Crystal	Symmetry	Case	experimental value	Functional	Remark	Computed band gap [eV]
InMoNb$_6$	Pm-3	-	-	HSE06 hybrid DFT	-	0.00
zinc-blende BeS	F-43m	-	band gap = 5.5 eV	DD-r²SCANH	-	4.77
Cd$_2$MgSe$_2$Te	Cmc2$_1$	-	-	DFT-LDA	-	0.42
Au$_2$LaZn$_2$	I4/mmm	+0.5% uniaxial strain along [001]	-	r²SCAN+SOC	-	0.00
K$_5$ORbTe$_2$	I4mm	-	-	DD-RSH-CAM	-	2.95
Ni$_2$P$_2$Sc	I4/mmm	-	-	DFT (PBEsol)	-	0.00
Cu3Zn2Al	Cmmm	-	-	HSE06 hybrid DFT	-	0.00
Ge$_2$Nb$_3$SiW$_3$	P-62m	-	-	rMS-RPBEl	-	0.00
Ge$_4$HfNi$_2$Ti	P4mm	-	-	HSE06 hybrid DFT	-	0.00
AsKLi$_2$	R3m	on the lattice of KLi2P	-	r2SCAN meta-GGA	-	0.56
InRu$_3$Y$_4$	P4/mmm	on the lattice of Sc4Ru3In	-	HSE12s	-	0.00
AgBa$_2$Br$_6$Na	R3	-	-	DFT (PBEsol)	-	2.92
K2H2Se	C2/c	-	-	DD-RSH-CAM	-	5.72
Al$_2$GaSb$_3$	P3m1	-	-	SCAN+rVV10	-	0.64
BiSbSeTe$_2$	C2/m	-	-	PBEsol+D3(BJ)	doubtful: the gap is so narrow that the bands may be crossed or inverted	0.08
B$_2$CTe	I-42d	-	-	HSE06 hybrid DFT	-	0.91